DFT results

[rev-vdW-DF2] dissociation of adsorbed HCHO into adsorbed HCO and H on Ir(111) with 1.9 preadsorbed Cp ligands per nm², 1.61 nm² cell (remark: this method missed its lab check on clean surfaces' barriers; the layer has a lower arrangement that the search missed; the saddle is mainly another motion than the bond's breaking): activation barrier relative to the adsorbed reactant = 0.15 eV, Ea,rev (from separately adsorbed products) = 0.73 eV
[rev-vdW-DF2] the reaction Rh(hfac)(CO)2* → Rh(hfac)(CO)* + CO* on Rh(100), hfac: hexafluoroacetylacetonate (remark: this method missed its lab check): activation barrier relative to the adsorbed reactant = 0.22 eV, apparent activation barrier, referenced to the gas-phase reactant = -4.04 eV
[r2SCAN+rVV10//rev-vdW-DF2] CH3C(CH2)NH(a) → CH2C(CH2)NH(a) + H(a) on HfN(100)-Hf/N (remark: the same calculation in rev-vdW-DF2 missed its lab check): activation barrier relative to the adsorbed reactant = 1.15 eV
[r2SCAN+rVV10//rev-vdW-DF2] dissociation of adsorbed SiBr2I into adsorbed SiBrI and adsorbed Br on the Si-terminated (021) surface of ZrSi2 (c < a < b setting) (remark: the same calculation in rev-vdW-DF2 missed its lab check; the saddle is mainly another motion than the bond's breaking): activation barrier relative to the adsorbed reactant = 0.34 eV
[optB88-vdW//rev-vdW-DF2] the reaction MoCl* → Mo* + Cl* on Si-terminated Mo3Si(110) precovered with 5.9 O per nm², 1.35 nm² cell (remark: the same calculation in rev-vdW-DF2 missed its lab check on clean surfaces' barriers; the barrier may be too high, as the path starts above the reactants' lowest state; the layer rearranges into a higher form than its reference, and a lower one may exist): activation barrier relative to the adsorbed reactant = 1.12 eV, difference in gas-referenced transition-state energy between the covered and clean surfaces (covered − clean) = -0.04 eV
[r2SCAN+rVV10//rev-vdW-DF2] the reaction MoCp(CO)2(NO)* → MoCp(CO)2* + NO* on Mo(321) precovered with 10.8 H per nm², 1.67 nm² cell (remark: the same calculation in rev-vdW-DF2 missed its lab check on clean surfaces' barriers; an adsorbed state may be short-lived; a lower path, on which other bonds change too, may exist): activation barrier relative to the adsorbed reactant = 0.88 eV
[r2SCAN+rVV10//rev-vdW-DF2] reaction Ru(C2H5)Cp(CO)2* → Ru(C2H5)(CO)2* + (Cp)* on Ru(0001) precovered with 5.0 O per nm², 1.59 nm² cell (remark: the same calculation in rev-vdW-DF2 missed its lab check on clean surfaces' barriers; the barrier may be too high, as the path starts above the reactants' lowest state; DFT didn't follow the whole path): activation barrier relative to the adsorbed reactant = 1.10 eV, apparent activation barrier, referenced to the gas-phase reactant = -1.57 eV
[rev-vdW-DF2] cyclo[C(CH2CH3)CH2CH2CH2CH2]_ads → cyclo[C(CH2CH3)CH2CH2CH2CH]_ads + H_ads at the Al/Ru-terminated RuAl(110) surface (remark: this method missed its lab check): activation barrier relative to the adsorbed reactant = 0.01 eV
[optB88-vdW//rev-vdW-DF2] the reaction Cu(hfac)(cod)* → Cu(cod)* + hfac* on Al-terminated θ-CuAl2(001) precovered with 1.6 hfac per nm², 1.83 nm² cell, cod: 1,5-cyclooctadiene, hfac: hexafluoroacetylacetonate (remark: the same calculation in rev-vdW-DF2 missed its lab check on clean surfaces' barriers; the surface itself rearranges; the layer rearranges into a higher form than its reference, and a lower one may exist; an adsorbed state may be short-lived; it may split as it lands; the barrier may be far too high, as the path may not begin at the reactant's lowest pose): activation barrier relative to the adsorbed reactant = 1.04 eV
[optB88-vdW//rev-vdW-DF2] dissociation of adsorbed Pt(CH2CHCH) into Pt* and CH2CHCH* on Pt(111) (remark: the same calculation in rev-vdW-DF2 missed its lab check): activation barrier relative to the adsorbed reactant = 0.71 eV
[rev-vdW-DF2] reaction Ni(iPr-dad)2* → Ni(CH3CH(CH3)NCHCHNC(CH3)CH3)(iPr-dad)* + H* on Ni/Si-terminated NiSi(111) precovered with 0.6 iPr-dad per nm², 1.54 nm² cell, iPr-dad: 1,4-diisopropyl-1,4-diazabutadiene (remark: this method missed its lab check on clean surfaces' barriers; the layer rearranges into a higher form than its reference, and a lower one may exist): activation barrier relative to the adsorbed reactant = 0.93 eV
[RPBE//rev-vdW-DF2] cleavage of hydrogen from surface-bound CH3C(CH3)NC(CH3)NCH(CH2)CH2, with CH3C(CH2)NC(CH3)NCH(CH2)CH2 and H both staying adsorbed, on NiAl(100) terminated by aluminum: activation barrier relative to the adsorbed reactant = 1.16 eV
[RPBE//rev-vdW-DF2] H loss from SiH3N(CH3)2* to give SiH2N(CH3)2* and H* on the Si-terminated (111) facet of CoSi2 already carrying 9.0 Cl adatoms per nm², 1.12 nm² cell (remark: the surface itself rearranges; the layer rearranges into a higher form than its reference, and a lower one may exist; may include a further rebuilding of the surface; the reactant is unbound in this method, so this means little): activation barrier relative to the adsorbed reactant = 1.95 eV
[r2SCAN+rVV10//rev-vdW-DF2] reaction Al(CH3)3Cl* → Al(CH3)2Cl* + CH3* on Al/Cu-terminated η2-CuAl(001) (axes b < c < a) (remark: the same calculation in rev-vdW-DF2 missed its lab check; further bonds break past the saddle): activation barrier relative to the adsorbed reactant = 0.09 eV
[r2SCAN+rVV10//rev-vdW-DF2] the reaction SiBr2N(CH3)2* → N(CH3)2* + SiBr2* on Mo/Si-terminated tetragonal MoSi2(110) (remark: the same calculation in rev-vdW-DF2 missed its lab check): activation barrier relative to the adsorbed reactant = 1.35 eV
[rev-vdW-DF2] SiF2CH3(ads) → SiFCH3(ads) + F(ads) on C54-TiSi2(131) (Si/Ti termination, a < b < c) (remark: this method missed its lab check; a reactant or product has no intact minimum; further bonds break past the saddle): activation barrier relative to the adsorbed reactant = 0.02 eV